Simulation summary

Compound & System & Method & Remark & Result \\
\hline
Ru(0001) with one hcp-bound O atom per four top-layer Ru atoms (2×2 periodicity) & Zr atom (bonded to 3 N and 5 C, and to O of the surface) of intact adsorbed ZrCp(NMe2)3, coverage 0.99 per nm² & r2SCAN+rVV10 & - & d$_{min}$(Zr–N) 2.10 angstrom; max. Zr-N bond distance 2.40 angstrom; d$_{min}$(Zr–C) 2.54 angstrom; max. Zr-C bond distance 2.58 angstrom; Zr(adsorbate)-O(surface) bond distance 2.20 angstrom; height along the surface normal, measured from the adsorbate-free slab's topmost heavy atom 2.1 angstrom \\
perovskite SrTiO$_{3}$ with 1 Ti replaced by In and 1 O by F in a supercell of 4 formula units & lowest arrangement found, stress-free, space group P1, pseudocubic axes a ≤ b ≤ c, single domain at 0 K and fixed strain & LDA & the same calculation in r2SCAN+rVV10 missed its lab check; the cell is polar, so this may be a frozen ferroelectric's response; omits the quantum motion that keeps real SrTiO3 non-polar & mean static relative permittivity 72.0; static ε$_{r}$ (E ∥ a) 87.8; static permittivity in the b direction 68.3; static ε$_{r}$ along c 60.0 \\
α-cristobalite SiO2(101) with 4.9 single silanols per nm² & C atom (in C3H9AlNO; bonded to 3 H and C; one of 2 alike) of the adsorbed product of the step O-AlMe(OiPr)* + NH3 → O-Al(NH2)(OiPr)* + CH4 (earlier: AlMe2(OiPr) monomer binds at O-H and loses Me as CH4), coverage 0.61 per nm² & r2SCAN ΔSCF on r2SCAN+rVV10 geometries & its lab check passed, but had no case like this; the product may have lower forms & C 1s XPS binding energy referred to the vacuum level of the surface before adsorption and calibrated to a single measured peak 290.06 eV \\
InGaZnO$_{4}$ (amorphous, low density, 5.24 g/cm³) & Ga atom (bonded to 4 O at 1.85 to 1.88 Å), defect-free, quenched sample 1 & HSE06 on r2SCAN geometries & such values missed their lab check; a learned potential made the glass & ⁷¹Ga QCC (C_Q) 4.9 MHz \\
fluorinated α-Al2O3(0001), with 15.3 F per nm² & reaction Al* + 3 F* + 3 SiBr4(g) → Al vacancy + AlBr3(g) + 3 SiFBr3(g) at a top Al atom (originally bonded to 3 O and 3 F), 1.37 nm² cell & RPBE//r2SCAN+rVV10 & r2SCAN+rVV10 missed its lab check on which materials etch & overall energy of reaction per atom etched 1.67 eV \\
one additional O atom incorporated in an amorphous Ta$_{4}$N$_{5}$ matrix & in one cell, at the highest saddle of the easiest endless path, with nearby atoms Ta 1.96, Ta 1.96, Ta 2.07 Å away & r²SCAN & a learned potential made the glass & AIM charge of O -1.17 e; approximate partial atomic volume of oxygen 9.5 Å3; maximum host-atom displacement d$_{max}$ (found for nitrogen) 0.46 angstrom \\
gas-phase reaction AlH2(NEt2) → AlH3 + EtN=CHMe & - & transition-state theory on ωB97M(2)//PBE0-D3(BJ) & not checked against measurements; the saddle lies below the separated products & log10 k$_{uni}$ (s⁻¹) in the high-pressure limit at 200 °C -2.8; log10 k$_{uni}$ (s⁻¹) in the high-pressure limit at 300 °C 0.1; log10 k$_{uni}$ (s⁻¹) in the high-pressure limit at 400 °C 2.1 \\
c-Si & V$_\text{Si}$–Pt$_\text{Si}$ pair, in its lowest form at each charge & r²SCAN & - & relaxation volume in charge state -2 with the Fermi level at the valence band maximum -40.2 Å3; relaxation volume ΔV$_{rel}$ of the -2 charge state, Fermi energy at the conduction band edge -34.6 Å3; linear strain dependence of the formation energy under in-plane biaxial tension on (001), defect charge -2, Fermi level pinned at the valence band edge 308 meV/%; strain sensitivity of the defect formation energy under [110] uniaxial tensile stress, signed minimum over orientations (q = -2, Fermi level at VBM) 69 meV/%; formation energy change per unit tensile strain under [110] uniaxial stress, highest value over orientations, q = -2, E$_{F}$ at the valence band maximum 220 meV/% \\
amorphous Si3N4 with 4.3 NH2 and 4.3 NH per nm² & 1,2-ethanedithiol adsorbed, 1.16 nm² cell, gas at 10 Pa & transition-state theory on rev-vdW-DF2//r2SCAN+rVV10 & not checked against measurements; one patch of a glass that a learned potential made; the slab has a lower form & log10 of the equilibrium site occupancy (fraction of sites) by the intact molecule at 250 °C, neglecting reactions -6.1 \\
bare (001) face of TiSi$_{2}$ in the C54 structure (Strukturbericht notation) & reaction Ru(dmpd)2 → C14H21Ru* + H* (by C-H scission; Ru(dmpd)2 = bis(2,4-dimethylpentadienyl)ruthenium), 1.57 nm² cell & r2SCAN+rVV10 & this method missed its lab check on barriers; a higher saddle may lie on the way; crowded by its periodic images; includes a rearrangement of the surface; other bonds change too; the adsorbed molecule has a nearly broken bond; the slab has a lower form & energy barrier with respect to the adsorbed state 1.31 eV \\
a-Ta$_{2}$O$_{5}$ with a surface OH coverage of 4.7 per nm² & HfCl4 adsorbed on a full inhibitor layer of butanethiol (bound by BuSH + OH* → C4H9S* + H2O; 3.1 per nm²), 1.27 nm² cell, gas at 10 Pa & transition-state theory on rev-vdW-DF2//r2SCAN+rVV10 & not checked against measurements; one patch of a glass that a learned potential made; the slab has a lower form; with estimated vibrations & log10 of the equilibrium site occupancy (fraction of sites) by the intact molecule at 250 °C, neglecting reactions -2.2 \\
wurtzite ZnO doped with 8.33% Be on the cation sites & (0001) film at -2% biaxial strain, one quasi-random Zn44Be4O48 cell, single domain & r2SCAN+rVV10 & not checked against measurements & elastic stiffness coefficient c11 (Voigt notation) 226 GPa; elastic stiffness coefficient c12 (Voigt notation) 142 GPa; elastic stiffness coefficient c13 (Voigt notation) 127 GPa; elastic stiffness coefficient c33 (Voigt notation) 276 GPa; elastic stiffness coefficient c44 (Voigt notation) 36 GPa \\
defect complex of an oxygen vacancy and an added hydrogen atom near the a-HfO$_{2}$/a-InGa$_{3}$Zn$_{2}$O$_{8}$ heterointerface & 0.1 Å into the amorphous HfO2 from interface 2 & HSE & one site in one model & total spin moment in charge state +1 0.00 Bohr magnetons; nearest-neighbour distance of the H atom (H–In), q = +1 1.986 angstrom; q$_{IAO}$(H), charge state +1 -0.34 e \\
gaseous Ga(allyl)3 & name: tris(allyl)gallium & binary-encounter-Bethe (BEB) theory on Hartree-Fock orbitals with an ωB97M-V threshold & not checked against measurements & 10 eV total electron ionisation (EI) cross-section 0.675 Å²; 12 eV total electron ionisation (EI) cross-section 1.81 Å²; 15 eV total electron ionisation (EI) cross-section 4.18 Å²; 20 eV total electron ionisation (EI) cross-section 9.40 Å²; 30 eV total electron ionisation (EI) cross-section 17.3 Å²; 50 eV total electron ionisation (EI) cross-section 23.8 Å² \\
clean AlN(10$\bar{1}$0) slab & O atom (bonded to Mo) of intact adsorbed MoO2Cl2, coverage 1.08 per nm² & r2SCAN on r2SCAN+rVV10 geometries & partly dissociated, with a bond stretched by over 18%; at best metastable, as a reacted form is lower; less sure, as electrons probably drifted into a level that the hole pulls down & Q$_{Bader}$ of O (final state, incl. core-hole charge) -0.49 e; change in adsorbate Bader electron population from the ground state to the core-hole state (overestimates electron transfer) 0.42 \\
gaseous AlCl2(NEtMe) & name: dichloro(ethylmethylamido)aluminium & binary-encounter-Bethe (BEB) theory on Hartree-Fock orbitals with an ωB97M-V threshold & not checked against measurements & maximum total electron-impact ionization cross section 18.6 Å²; electron impact energy at maximum σ$_{ion}$ 73 eV \\
the transition state of the gas-phase abstraction MoH2Cp2 + O → MoHCp2 + OH & triplet path & ωB97X-D3(BJ) & - & Mo···H separation in the bond undergoing cleavage 1.68 angstrom; Mayer bond order (MBO) of the Mo–H bond being broken 0.70; forming O–H bond length 1.58 angstrom; Mayer bond order of the forming O-H bond 0.18 \\
wurtzite AlN with Zr on 6.25% of the cation sites and compensating vacancies on 2.08% of the cation sites & (0001) film at +2% biaxial strain, one quasi-random Al44Zr3N48 cell, single domain & LDA & the same calculation in r2SCAN+rVV10 missed its lab check & effective piezoelectric coefficient d$_{33}$,f of a clamped film along the film normal 10.99 pm/V \\
reaction NbF5(g) + Si2Cl6(g) + 11/2 H2(g) → NbSi2(s) + 6 HCl(g) + 5 HF(g) & - & rev-vdW-DF2 & this method missed its lab check, putting depositions too far uphill & electronic energy change of the reaction, ΔE 7.42 eV; thermodynamic driving force as ΔG of reaction at 200 °C, each gas at 1 bar 5.24 eV; thermodynamic driving force as ΔG of reaction at 300 °C, each gas at 1 bar 4.73 eV; thermodynamic driving force as ΔG of reaction at 400 °C, each gas at 1 bar 4.22 eV \\
(2,4-dimethylpentadienyl)(ethylcyclopentadienyl)ruthenium adsorbed on hydroxylated anatase TiO2(001), with 4.7 terminal OH per nm² & coverage 0.78 per nm², intact & rev-vdW-DF2//r2SCAN+rVV10 & not checked against measurements; the real surface's reconstruction is left out & energy of adsorption, negative when adsorption is favorable -1.00 eV \\
Ta on Zr's site beside an adatom of H in free-standing monolayer 1T-ZrS2 & - & HSE & a lower bound, as the guest's own compounds aren't counted; not checked against measurements & neutral defect formation energy under Zr-rich conditions (Ta referenced to bcc Ta, H to H$_{2}$ gas) 2.82 eV; neutral defect formation energy under S-rich conditions (Ta referenced to bcc Ta, H to H$_{2}$ gas) -2.47 eV \\
a-In–Ga–Zn–O with cation ratio In:Ga:Zn = 5:1:6 & In atom (with a share of the trapped electrons; neighbours O at 2.09, 2.12, 2.19 and 2.25 Å; nearest metal Zn at 3.02 Å; 2.27 Å from the defect) at an O vacancy (charge 0; the missing O was bonded to 2 In and 2 Zn; nearest metals Zn at 2.1 Å, In at 2.3 Å, Zn at 2.3 Å, In at 2.5 Å and Zn at 2.9 Å) & LAK ΔSCF on r2SCAN geometries & not checked against measurements; a learned potential made the glass; it may ionize in a larger cell & ΔBE(In 3d) relative to the In mean in the defect-free film -0.74 eV \\
pair of neutral Mg and Co atoms in vacuum & lowest electronic state found, spin-unrestricted & scalar-relativistic Hartree-Fock & unlike r2SCAN's & difference between the numbers of majority- and minority-spin electrons at 1.1 Å 3; difference between the numbers of majority- and minority-spin electrons at 1.2 Å 3; difference between the numbers of majority- and minority-spin electrons at 1.3 Å 3; difference between the numbers of majority- and minority-spin electrons at 1.4 Å 3; difference between the numbers of majority- and minority-spin electrons at 1.5 Å 3; difference between the numbers of majority- and minority-spin electrons at 1.6 Å 3 \\
the gas-phase dissociative ionization e⁻ + Ru(EtCp)(CO)2 → Ru(EtCp)(CO) + CO⁺ + 2 e⁻ & - & PBE0-D3(BJ)//ωB97X-D3(BJ) & not checked against measurements & thermochemical threshold at 0 K 16.40 eV \\